* SnGeBiSb3Te8 [Cm]: PBE+D3(BJ) mixing enthalpy with respect to Cm SnGeBi$_{4}$Te$_{8}$ and Cm SnGeSb$_{4}$Te$_{8}$ 1.784 meV per atom